Q: What does r2SCAN meta-GGA give for TaRb2FrTe4 (I-42m) (atomic ordering with I222 symmetry)?
A: The total energy with respect to the I-42m-ordered phase is -0.001 meV atom⁻¹.

Q: What does r2SCANh give for AlZn2NaSe4 (Aem2) (remark: doubtful: it includes the strain energy of another functional's geometry)?
A: The total energy with respect to the I-42m-ordered phase is 23.27 meV atom⁻¹.

Task: estimate the HSE06 hybrid DFT result for GaCuMg2Se4 (Ama2).
Answer: total energy with respect to the I-42m-ordered phase 27.80 meV atom⁻¹

Q: What does sX-LDA give for ZnCu2GeSe4 (Aem2) (remark: doubtful: it includes the strain energy of another functional's geometry)?
A: The total energy with respect to the I-42m-ordered phase is 1.697 meV atom⁻¹.

Task: estimate the HSE06 hybrid DFT result for Cu2BeSiS4 (I-4).
Answer: total energy with respect to the I-42m-ordered phase -38.97 meV atom⁻¹

Task: estimate the r2SCAN+rVV10 result for MoCu2Se4 (C2).
Answer: total energy with respect to the I-42m-ordered phase 90.23 meV atom⁻¹

Q: What does DFT (PBEsol) give for GaZn2AgS4 (Aem2)?
A: The total energy with respect to the I-42m-ordered phase is 21.00 meV atom⁻¹.

Q: What does r2SCAN meta-GGA give for AlCd2AgSe4 (Amm2)?
A: The total energy with respect to the I-42m-ordered phase is 92.63 meV atom⁻¹.

Task: estimate the DFT (PBEsol) result for Mg2AgAlS4 (Aem2).
Answer: total energy with respect to the I-42m-ordered phase 24.49 meV atom⁻¹

Task: estimate the HSE06 hybrid DFT result for MgAg2GeTe4 (P1).
Answer: total energy with respect to the I-42m-ordered phase 0.513 meV atom⁻¹

Task: estimate the DFT (PBEsol) result for Hg3MgSe4 (Pc).
Answer: total energy with respect to the I-42m-ordered phase -1.858 meV atom⁻¹

Q: What does PET-OMAD-S (machine-learned potential) give for Zn4S2SeTe (C2)?
A: The total energy with respect to the I-42m-ordered phase is -9.522 meV atom⁻¹.

Task: estimate the r2SCAN meta-GGA result for AgCd2GaO4 (Aem2).
Answer: total energy with respect to the I-42m-ordered phase 30.40 meV atom⁻¹

Task: estimate the optPBE-vdW result for NiCoRu2Sr4Si4 (P1) (remark: doubtful: it includes the strain energy of another functional's geometry).
Answer: total energy with respect to the I-42m-ordered phase 3.356 meV atom⁻¹

Task: estimate the WC result for Cu2CdSnS4 (Ama2) (remark: doubtful: it includes the strain energy of another functional's geometry).
Answer: total energy with respect to the I-42m-ordered phase 71.57 meV atom⁻¹

Task: estimate the WC result for HgCu2GeS4 (P1) (remark: doubtful: it includes the strain energy of another functional's geometry).
Answer: total energy with respect to the I-42m-ordered phase 75.82 meV atom⁻¹

Q: What does HSE06 hybrid DFT give for CdCu2GeSe4 (C2) (remark: doubtful: it includes the strain energy of another functional's geometry)?
A: The total energy with respect to the I-42m-ordered phase is 16.02 meV atom⁻¹.

Task: estimate the HSE06 hybrid DFT result for TiLi2Ag2S4 (C2) (remark: doubtful: it includes the strain energy of another functional's geometry).
Answer: total energy with respect to the I-42m-ordered phase -18.53 meV atom⁻¹

Task: estimate the PET-OMat-S (machine-learned potential) result for AlCuAu2Te4 (C2).
Answer: total energy with respect to the I-42m-ordered phase 4.788 meV atom⁻¹

Task: estimate the TM result for AlTlCu2Se4 (Aem2) (remark: doubtful: it includes the strain energy of another functional's geometry).
Answer: total energy with respect to the I-42m-ordered phase 29.50 meV atom⁻¹

Q: What does r2SCAN meta-GGA give for SnAg2BeTe4 (C2)?
A: The total energy with respect to the I-42m-ordered phase is -36.18 meV atom⁻¹.

Task: estimate the DFT-LDA result for CdCu2SiTe4 (Aem2) (remark: doubtful: it includes the strain energy of another functional's geometry).
Answer: total energy with respect to the I-42m-ordered phase 23.83 meV atom⁻¹

Task: estimate the PET-OMat-S (machine-learned potential) result for In4AsSb3 (Amm2).
Answer: total energy with respect to the I-42m-ordered phase 6.624 meV atom⁻¹

Q: What does BEEF-vdW give for MgCu2Cl4 (C2)?
A: The total energy with respect to the I-42m-ordered phase is 0.485 meV atom⁻¹.